Calculated properties

Al1 Ga1 In2 P4 in #8 by PET-OMAD-S (machine-learned potential) (remark: without LO-TO splitting) => highest Γ-point phonon frequency 414 cm^-1
Ni1 Ru1 in #123 by HSE06 (remark: without LO-TO splitting) => highest Γ-point phonon frequency 235 cm^-1
B1 Co2 in #12 by r²SCAN (remark: without LO-TO splitting) => highest Γ-point phonon frequency 723 cm^-1
C2 Ti3 V1 in #194 by HISS (remark: without LO-TO splitting) => highest Γ-point phonon frequency 725 cm^-1
Ag1 Al2 Li1 Te4 in #82 by GGA-PBEsol (remark: without LO-TO splitting) => highest Γ-point phonon frequency 329 cm^-1
As1 Au1 Sr2 in #225, with the lattice vectors of Ba<sub>2</sub>AuAs by r²SCAN (remark: without LO-TO splitting) => highest Γ-point phonon frequency 103 cm^-1
MgPd2Cd3 in P6/mmm by HSEsol (remark: without LO-TO splitting) => highest Γ-point phonon frequency 248 cm^-1
Ag1 Au1 Na2 S2 in #187 by GGA-PBEsol (remark: without LO-TO splitting) => highest Γ-point phonon frequency 229 cm^-1
ZnCdSn2Sb4 in I-4 by GGA-PBEsol (remark: without LO-TO splitting) => highest Γ-point phonon frequency 189 cm^-1
Al6 Mo1 Ti4 W1 in #12 by r²SCAN (remark: without LO-TO splitting) => highest Γ-point phonon frequency 365 cm^-1
Ge2 W1 in #139, -0.75% uniaxial strain parallel to [100] by BEEF-vdW (remark: without LO-TO splitting) => highest Γ-point phonon frequency 260 cm^-1
AlBSb2 in P-4m2 by r²SCAN (remark: without LO-TO splitting) => highest Γ-point phonon frequency 536 cm^-1
PbCuAgGeS3Se in P1 by HSE06 (remark: without LO-TO splitting) => highest Γ-point phonon frequency 388 cm^-1
MgScCu2 in Fm-3m, +2% biaxial strain in the (111) plane, other dimensions held by GGA-PBEsol (remark: without LO-TO splitting) => highest Γ-point phonon frequency 269 cm^-1
B2 NiMn in #221, -0.8% uniaxial strain parallel to [110] by r²SCAN (remark: without LO-TO splitting) => highest Γ-point phonon frequency 264 cm^-1
As1 Ir1 Sb1 in #14 by r²SCAN (remark: without LO-TO splitting) => highest Γ-point phonon frequency 292 cm^-1
Cu1 Ta2 in #139, with the lattice vectors of Ta<sub>2</sub>Pt by r²SCAN (remark: without LO-TO splitting) => highest Γ-point phonon frequency 180 cm^-1
TaVIr2 in I-4m2 by PET-OMat-S (machine-learned potential) (remark: without LO-TO splitting) => highest Γ-point phonon frequency 237 cm^-1
Ga2NP in R3m by PET-OMat-S (machine-learned potential) (remark: without LO-TO splitting) => highest Γ-point phonon frequency 595 cm^-1
Ir1 Na1 Te2 in #194, +1.5% (0001) biaxial strain by GGA-PBEsol (remark: without LO-TO splitting) => highest Γ-point phonon frequency 177 cm^-1
Al1 Mn1 in #221 by optPBE-vdW (remark: without LO-TO splitting) => highest Γ-point phonon frequency 327 cm^-1
Cl6 Cs1 Na2 Rh1 in #148, under 6 GPa pressure by HSE06 (remark: without LO-TO splitting) => highest Γ-point phonon frequency 352 cm^-1
AgBC4N4 in P-43m, +0.75% uniaxial strain along [111] by GGA-PBEsol (remark: without LO-TO splitting) => highest Γ-point phonon frequency 2271 cm^-1
TiPd7 in I4/mmm, +1.2% biaxial strain in the (100) plane by GGA-PBEsol (remark: without LO-TO splitting) => highest Γ-point phonon frequency 225 cm^-1
W4S5Se3 in Pm by r2SCAN+rVV10 (remark: without LO-TO splitting) => highest Γ-point phonon frequency 441 cm^-1
Cd1 Mg2 O3 in #15 by r²SCAN (remark: without LO-TO splitting) => highest Γ-point phonon frequency 569 cm^-1
Ag3Al5 in Cmm2 by PET-MAD-S 1.6 (machine-learned potential) (remark: without LO-TO splitting) => highest Γ-point phonon frequency 305 cm^-1
Au2 Ba3 Pt1 Sb3 in #155, with the lattice vectors of Ba<sub>3</sub>PtAu<sub>2</sub>As<sub>3</sub> by r²SCAN (remark: without LO-TO splitting) => highest Γ-point phonon frequency 230 cm^-1
Al1 As4 B1 Ga1 In1 in #6 by r²SCAN (remark: without LO-TO splitting) => highest Γ-point phonon frequency 566 cm^-1
Ga1 N3 Sc2 in #10 by GGA-PBEsol (remark: without LO-TO splitting) => highest Γ-point phonon frequency 684 cm^-1
O1 Pd1 Rb2 Se1 in #44 by r2SCAN+D3(BJ)-ATM (remark: without LO-TO splitting) => highest Γ-point phonon frequency 422 cm^-1
YScIn2N4 in I4/mmm, at 16 GPa by r²SCAN (remark: without LO-TO splitting) => highest Γ-point phonon frequency 557 cm^-1